Fe₃Ni₅ [#10] | PET-OMat-S (machine-learned potential) | G_VRH: 112.0 GPa | Hill-averaged Young's modulus: 292.4 GPa
Cr₃MnGaAl [#99] | PET-OMat-S (machine-learned potential) | G_VRH: 98.05 GPa | Hill-averaged Young's modulus: 242.3 GPa | elastic constant C11: 265.0 GPa | elastic constant C12: 100.8 GPa | elastic constant C13: 97.49 GPa | elastic constant C33: 252.8 GPa
MgScGaO₄ [#160] | SevenNet-0 (machine-learned potential) | G_VRH: 60.53 GPa | Hill-averaged Young's modulus: 159.9 GPa | elastic constant C11: 233.2 GPa | elastic constant C12: 118.5 GPa | elastic constant C13: 105.8 GPa | elastic constant C33: 217.1 GPa
defect chalcopyrite CdIn2Se4 [I-4] | r²SCAN | G_VRH: 15.56 GPa | Hill-averaged Young's modulus: 39.78 GPa | elastic constant C11: 40.68 GPa | elastic constant C12: 22.84 GPa | elastic constant C13: 24.84 GPa | elastic constant C33: 43.78 GPa
InGa₂Al₂Sb₄As [#8] | SevenNet-l3i5 (machine-learned potential) | G_VRH: 18.42 GPa | Hill-averaged Young's modulus: 48.28 GPa | largest normal-mode wavenumber at the simulation cell's Brillouin-zone center: 301.4 cm⁻¹ | mixing enthalpy with respect to Cm InGa₂Al₂Sb₅ and Cm InGa₂Al₂As₅: 12.27 meV/atom
Sn₄Si₄C₅Ge₃ [#6] | PET-OMAD-S (machine-learned potential) | G_VRH: 57.03 GPa | Hill-averaged Young's modulus: 145.3 GPa | Poisson's ratio (Voigt–Reuss–Hill average): 0.274 | empirical-model Hv: 8.612 GPa
Mg₂SiGeO₆ [#146] | rigid-ion Morse (force field) | G_VRH: 86.35 GPa | Hill-averaged Young's modulus: 226.7 GPa | largest normal-mode wavenumber at the simulation cell's Brillouin-zone center: 878.0 cm⁻¹ | mixing enthalpy with respect to R32 MgGeO₃ and R32 MgSiO₃: 1.361 meV/atom | Poisson's ratio (Voigt–Reuss–Hill average): 0.313 | longitudinal sound velocity v_l (polycrystalline): 8.574 km s⁻¹
L10 PdAu [#123] | PET-MAD-S 1.6 (machine-learned potential) | G_VRH: 37.85 GPa | Hill-averaged Young's modulus: 104.3 GPa | mixing enthalpy (reference states: Pd and Au, both in space group Fm3̄m): -78.77 meV/atom | Poisson's ratio (Voigt–Reuss–Hill average): 0.377 | longitudinal sound velocity v_l (polycrystalline): 3.527 km s⁻¹ | transverse elastic wave velocity in the polycrystal: 1.566 km s⁻¹
GeSi₃C₃Sn [#156] | PET-OMat-S (machine-learned potential) | G_VRH: 80.28 GPa | Hill-averaged Young's modulus: 199.8 GPa | elastic constant C11: 219.7 GPa | elastic constant C12: 69.20 GPa | elastic constant C13: 76.75 GPa | elastic constant C33: 300.1 GPa
HgZn₇SeS₇ [#6] | Stillinger-Weber (force field) | G_VRH: 28.33 GPa | Hill-averaged Young's modulus: 76.23 GPa | largest normal-mode wavenumber at the simulation cell's Brillouin-zone center: 464.4 cm⁻¹ | mixing enthalpy with respect to Pm HgZn₇S₈ and Pm HgZn₇Se₈: 5.115 meV/atom
Cs3RbF4 [Pm-3m] | GGA-PBEsol | G_VRH: 11.32 GPa | Hill-averaged Young's modulus: 29.67 GPa | largest normal-mode wavenumber at the simulation cell's Brillouin-zone center: 146.6 cm⁻¹ | mixing enthalpy with respect to Fm3̄m RbF and Fm3̄m CsF: 9.577 meV/atom | Poisson's ratio (Voigt–Reuss–Hill average): 0.311 | longitudinal sound velocity v_l (polycrystalline): 3.004 km s⁻¹
Ta₆SnSb [#200] | SevenNet-l3i5 (machine-learned potential) | G_VRH: 54.68 GPa | Hill-averaged Young's modulus: 149.1 GPa | largest normal-mode wavenumber at the simulation cell's Brillouin-zone center: 193.9 cm⁻¹ | mixing enthalpy with respect to Pm3̄n Ta₃Sb and Pm3̄n Ta₃Sn: -4.847 meV/atom | Poisson's ratio (Voigt–Reuss–Hill average): 0.363 | longitudinal sound velocity v_l (polycrystalline): 4.165 km s⁻¹
PtAu [P4/mmm] | PW91 | G_VRH: 31.35 GPa | Hill-averaged Young's modulus: 89.09 GPa | Poisson's ratio (Voigt–Reuss–Hill average): 0.421 | longitudinal sound velocity v_l (polycrystalline): 3.447 km s⁻¹ | transverse elastic wave velocity in the polycrystal: 1.273 km s⁻¹ | Debye temperature from elastic wave velocities: 167.9 K
Mg₈LaPr₃ [#115] | PET-OMat-S (machine-learned potential) | G_VRH: 14.56 GPa | Hill-averaged Young's modulus: 38.46 GPa | largest normal-mode wavenumber at the simulation cell's Brillouin-zone center: 301.1 cm⁻¹ | mixing enthalpy with respect to Fd3̄m Mg₂Pr and Fd3̄m Mg₂La: 0.465 meV/atom | Poisson's ratio (Voigt–Reuss–Hill average): 0.321 | longitudinal sound velocity v_l (polycrystalline): 3.820 km s⁻¹
SnGeBi4Se8 [Cm] | PET-OMAD-S+D3(BJ) (machine-learned potential) | G_VRH: 21.25 GPa | Hill-averaged Young's modulus: 54.27 GPa | Poisson's ratio (Voigt–Reuss–Hill average): 0.277
MgZnCd2O4 [Amm2] | MACE-MPA-0 (machine-learned potential) | G_VRH: 24.06 GPa | Hill-averaged Young's modulus: 66.62 GPa | largest normal-mode wavenumber at the simulation cell's Brillouin-zone center: 543.5 cm⁻¹ | mixing enthalpy with respect to Amm2 MgZn₃O₄ and Amm2 MgCd₃O₄: 0.089 meV/atom | Poisson's ratio (Voigt–Reuss–Hill average): 0.384 | longitudinal sound velocity v_l (polycrystalline): 4.988 km s⁻¹
luzonite-type InGa₃P₄ | GFN1-xTB (tight binding) | G_VRH: 32.32 GPa | Hill-averaged Young's modulus: 84.38 GPa | largest normal-mode wavenumber at the simulation cell's Brillouin-zone center: 337.9 cm⁻¹ | mixing enthalpy with respect to F4̄3m InP and F4̄3m GaP: -97.54 meV/atom | Poisson's ratio (Voigt–Reuss–Hill average): 0.305 | empirical-model Hv: 4.880 GPa
SrCaW₂O₈ [#82] | SevenNet-l3i5 (machine-learned potential) | G_VRH: 26.06 GPa | Hill-averaged Young's modulus: 68.98 GPa | elastic constant C11: 112.7 GPa | elastic constant C12: 54.27 GPa | elastic constant C13: 40.47 GPa | elastic constant C33: 95.24 GPa
Sn₂GeSiO₈ [#12] | MACE-MPA-0 (machine-learned potential) | G_VRH: 115.2 GPa | Hill-averaged Young's modulus: 291.3 GPa | Poisson's ratio (Voigt–Reuss–Hill average): 0.264 | longitudinal sound velocity v_l (polycrystalline): 7.705 km s⁻¹ | transverse elastic wave velocity in the polycrystal: 4.360 km s⁻¹ | Debye temperature from elastic wave velocities: 656.3 K
LuBiAl₂O₆ [#146] | SevenNet-0 (machine-learned potential) | G_VRH: 85.48 GPa | Hill-averaged Young's modulus: 213.8 GPa | largest normal-mode wavenumber at the simulation cell's Brillouin-zone center: 712.8 cm⁻¹ | mixing enthalpy with respect to R3c BiAlO₃ and R3c LuAlO₃: 21.66 meV/atom | Poisson's ratio (Voigt–Reuss–Hill average): 0.250 | longitudinal sound velocity v_l (polycrystalline): 5.586 km s⁻¹
ZnO [F-43m] | GGA-PBEsol | G_VRH: 38.81 GPa | Hill-averaged Young's modulus: 106.9 GPa | elastic constant C11: 169.5 GPa | elastic constant C12: 132.7 GPa | elastic constant C44: 63.59 GPa; vs experimental value: ZnO (P63mc): shear modulus 44.2 GPa; ZnO (hexagonal, P63mc): Young's modulus 122 GPa (293 K, polycrystal average from single-crystal data)
Al₅P₄As [#44] | PET-OMAD-S (machine-learned potential) | G_VRH: 41.01 GPa | Hill-averaged Young's modulus: 105.0 GPa | Poisson's ratio (Voigt–Reuss–Hill average): 0.280 | empirical-model Hv: 6.193 GPa | longitudinal sound velocity v_l (polycrystalline): 7.115 km s⁻¹ | transverse elastic wave velocity in the polycrystal: 3.934 km s⁻¹
TiNi3Al2 [P-3m1] | PET-OMat-S (machine-learned potential) | G_VRH: 58.79 GPa | Hill-averaged Young's modulus: 157.0 GPa | elastic constant C11: 262.6 GPa | elastic constant C12: 121.5 GPa | elastic constant C13: 95.06 GPa | elastic constant C33: 283.6 GPa
SrMgC₂O₆ [#26] | SevenNet-l3i5 (machine-learned potential) | G_VRH: 23.42 GPa | Hill-averaged Young's modulus: 62.40 GPa | largest normal-mode wavenumber at the simulation cell's Brillouin-zone center: 1590 cm⁻¹ | Poisson's ratio (Voigt–Reuss–Hill average): 0.332 | longitudinal sound velocity v_l (polycrystalline): 5.320 km s⁻¹ | transverse elastic wave velocity in the polycrystal: 2.669 km s⁻¹